{"compound": "amorphous HfO2 bearing 6.7 OH groups per square nanometer", "system": "Si atom (in I3Si; bonded to 3 I, and to O of the surface) of reacted SiI4 (split into I3Si (on O) and I (on Hf)), coverage 0.84 × 10¹⁴ cm⁻²", "method": "r²SCAN+rVV10", "remark": "one small patch, and a learned potential made the glass; other products may be lower", "shortest bond length Si-I [Å]": 2.45, "longest bond length Si-I [Å]": 2.48, "bond length Si-O (to the surface) [Å]": 1.61, "height above the adsorbate-free surface's top heavy atom [Å]": 0.2}